Computed values

Task: estimate the r2SCAN meta-GGA result for Hf2Ir3Ni3 in Pmmm, no. 47 ((010)-plane biaxial strain: +0.75%).
Answer: longest Ir–neighbour distance in the first coordination sphere 2.739 Å and εzz (z normal to the (010) plane) -0.716 %

Task: estimate the r2SCAN meta-GGA result for K2BaIrO5 in Immm, no. 71 (remark: doubtful).
Answer: longest Ir–neighbour distance in the first coordination sphere 1.948 Å

Task: estimate the r2SCAN meta-GGA result for IrCuAl2 in Cmme (at 6 GPa).
Answer: longest Ir–neighbour distance in the first coordination sphere 3.128 Å and volume strain εV -2.893 %

Task: estimate the GGA-PBEsol result for Fe3Ir3Co8 in Cmmm (-1.5% uniaxial strain along [010]).
Answer: longest Ir–neighbour distance in the first coordination sphere 2.612 Å and average lateral strain 0.476 %

Q: What does GGA-PBEsol give for Co2Ag2Ir3 in Cm, no. 8 ((001)-plane biaxial strain: +1.6%)?
A: The longest Ir–neighbour distance in the first coordination sphere is 3.199 Å and the εzz (z normal to the (001) plane) is -1.577 %.

Task: estimate the GGA-PBEsol result for WMoIr2Co4 in Amm2, no. 38 ((001)-plane biaxial strain: +1%).
Answer: longest Ir–neighbour distance in the first coordination sphere 2.727 Å and εzz (z normal to the (001) plane) -0.728 %

Task: estimate the r2SCAN meta-GGA result for Sc2IrCoGa4 in Amm2, no. 38 ((001)-plane biaxial strain: +1%).
Answer: longest Ir–neighbour distance in the first coordination sphere 2.894 Å and εzz (z normal to the (001) plane) -0.835 %